{"compound": "NaLiCeSe3", "space_group": "P21/m", "method": "r2SCAN+rVV10", "mean Bader basin volume V_Bader of Na [Å^3]": 9.4, "mean Bader basin volume V_Bader of Li [Å^3]": 4.1, "mean Bader basin volume V_Bader of Ce [Å^3]": 19.5, "mean Bader basin volume V_Bader of Se [Å^3]": 37.6}
{"compound": "Na6TlBr8", "space_group": "Fm-3m", "method": "r2SCAN+rVV10", "mean Bader basin volume V_Bader of Na [Å^3]": 9.5, "mean Bader basin volume V_Bader of Tl [Å^3]": 24.3, "mean Bader basin volume V_Bader of Br [Å^3]": 41.1}
{"compound": "Ti3ZnN", "space_group": "Cmcm", "method": "r²SCAN", "mean Bader basin volume V_Bader of Ti [Å^3]": 11.5, "mean Bader basin volume V_Bader of Zn [Å^3]": 21.5, "mean Bader basin volume V_Bader of N [Å^3]": 11.6}
{"compound": "MgNbRuRh", "space_group": "F-43m", "method": "r²SCAN", "mean Bader basin volume V_Bader of Mg [Å^3]": 4.9, "mean Bader basin volume V_Bader of Nb [Å^3]": 13.5, "mean Bader basin volume V_Bader of Ru [Å^3]": 21.1, "mean Bader basin volume V_Bader of Rh [Å^3]": 21.1}
{"compound": "YMo6Se8", "space_group": "R-3", "method": "r²SCAN", "mean Bader basin volume V_Bader of Y [Å^3]": 16.2, "mean Bader basin volume V_Bader of Mo [Å^3]": 14.2, "mean Bader basin volume V_Bader of Se [Å^3]": 26.0}
{"compound": "ScCoGe2", "space_group": "Pbam", "method": "r²SCAN", "mean Bader basin volume V_Bader of Sc [Å^3]": 10.8, "mean Bader basin volume V_Bader of Co [Å^3]": 13.0, "mean Bader basin volume V_Bader of Ge [Å^3]": 18.6}
{"compound": "Ba2Cu2In", "space_group": "C2/c", "method": "r²SCAN", "mean Bader basin volume V_Bader of Ba [Å^3]": 29.2, "mean Bader basin volume V_Bader of Cu [Å^3]": 23.9, "mean Bader basin volume V_Bader of In [Å^3]": 35.3}
{"compound": "ScPtZn3", "space_group": "Pm-3m", "method": "r²SCAN", "mean Bader basin volume V_Bader of Sc [Å^3]": 11.2, "mean Bader basin volume V_Bader of Pt [Å^3]": 22.7, "mean Bader basin volume V_Bader of Zn [Å^3]": 15.4}
{"compound": "Ni2Rh5Ir2", "space_group": "P-1", "method": "r²SCAN", "mean Bader basin volume V_Bader of Ni [Å^3]": 10.1, "mean Bader basin volume V_Bader of Rh [Å^3]": 13.7, "mean Bader basin volume V_Bader of Ir [Å^3]": 15.2}
{"compound": "Ca3Ni3Zn", "space_group": "Cmcm", "method": "r²SCAN", "mean Bader basin volume V_Bader of Ca [Å^3]": 15.0, "mean Bader basin volume V_Bader of Ni [Å^3]": 23.8, "mean Bader basin volume V_Bader of Zn [Å^3]": 21.5}
{"compound": "Y3PN5", "space_group": "I4/mcm", "method": "r²SCAN", "mean Bader basin volume V_Bader of Y [Å^3]": 12.4, "mean Bader basin volume V_Bader of P [Å^3]": 3.4, "mean Bader basin volume V_Bader of N [Å^3]": 13.8}
{"compound": "C15H23NO5", "space_group": "P1", "method": "r2SCAN+rVV10", "mean Bader basin volume V_Bader of C [Å^3]": 8.3, "mean Bader basin volume V_Bader of H [Å^3]": 6.3, "mean Bader basin volume V_Bader of O [Å^3]": 14.9, "mean Bader basin volume V_Bader of N [Å^3]": 13.1}
{"compound": "eta-carbide-type Ti4Cu2O", "method": "r²SCAN", "mean Bader basin volume V_Bader of Ti [Å^3]": 11.5, "mean Bader basin volume V_Bader of Cu [Å^3]": 18.1, "mean Bader basin volume V_Bader of O [Å^3]": 10.1}
{"compound": "Ba3Ag3Zn8", "space_group": "Immm", "method": "r²SCAN", "mean Bader basin volume V_Bader of Ba [Å^3]": 29.6, "mean Bader basin volume V_Bader of Ag [Å^3]": 25.3, "mean Bader basin volume V_Bader of Zn [Å^3]": 20.8}
{"compound": "Ti2RhPd", "space_group": "I4/mmm", "method": "r²SCAN", "mean Bader basin volume V_Bader of Ti [Å^3]": 10.2, "mean Bader basin volume V_Bader of Rh [Å^3]": 20.5, "mean Bader basin volume V_Bader of Pd [Å^3]": 19.3}
{"compound": "CsCr2ThO8", "space_group": "P-1", "method": "r2SCAN+U", "mean Bader basin volume V_Bader of Cs [Å^3]": 36.9, "mean Bader basin volume V_Bader of Cr [Å^3]": 7.7, "mean Bader basin volume V_Bader of Th [Å^3]": 19.1, "mean Bader basin volume V_Bader of O [Å^3]": 19.2}
{"compound": "MgIrCuGa", "space_group": "F-43m", "method": "r²SCAN", "mean Bader basin volume V_Bader of Mg [Å^3]": 4.9, "mean Bader basin volume V_Bader of Ir [Å^3]": 24.4, "mean Bader basin volume V_Bader of Cu [Å^3]": 13.9, "mean Bader basin volume V_Bader of Ga [Å^3]": 12.8}
{"compound": "Ti5Pd5Cu2", "space_group": "C2/m", "method": "r²SCAN", "mean Bader basin volume V_Bader of Ti [Å^3]": 11.2, "mean Bader basin volume V_Bader of Pd [Å^3]": 19.0, "mean Bader basin volume V_Bader of Cu [Å^3]": 13.8}
{"compound": "(H5O2)2(SeO4)", "space_group": "P-421c", "method": "r2SCAN+rVV10", "mean Bader basin volume V_Bader of H [Å^3]": 1.5, "mean Bader basin volume V_Bader of Se [Å^3]": 8.7, "mean Bader basin volume V_Bader of O [Å^3]": 18.4}
{"compound": "Bi2InCrO6", "space_group": "P21/c", "method": "r2SCAN+U", "mean Bader basin volume V_Bader of Bi [Å^3]": 16.9, "mean Bader basin volume V_Bader of In [Å^3]": 11.2, "mean Bader basin volume V_Bader of Cr [Å^3]": 7.8, "mean Bader basin volume V_Bader of O [Å^3]": 12.4}
{"compound": "TiPdAl2", "space_group": "P4/mmm", "method": "r²SCAN", "mean Bader basin volume V_Bader of Ti [Å^3]": 11.1, "mean Bader basin volume V_Bader of Pd [Å^3]": 23.9, "mean Bader basin volume V_Bader of Al [Å^3]": 12.8}
{"compound": "PdPtS2", "space_group": "Pmmm", "method": "r²SCAN", "mean Bader basin volume V_Bader of Pd [Å^3]": 18.8, "mean Bader basin volume V_Bader of Pt [Å^3]": 20.5, "mean Bader basin volume V_Bader of S [Å^3]": 17.9}
{"compound": "Cr2Pd9In", "space_group": "P4/mmm", "method": "r²SCAN", "mean Bader basin volume V_Bader of Cr [Å^3]": 10.8, "mean Bader basin volume V_Bader of Pd [Å^3]": 16.2, "mean Bader basin volume V_Bader of In [Å^3]": 14.4}
{"compound": "HfZrPtCu", "space_group": "Amm2", "method": "r²SCAN", "mean Bader basin volume V_Bader of Hf [Å^3]": 14.3, "mean Bader basin volume V_Bader of Zr [Å^3]": 14.7, "mean Bader basin volume V_Bader of Pt [Å^3]": 25.1, "mean Bader basin volume V_Bader of Cu [Å^3]": 18.6}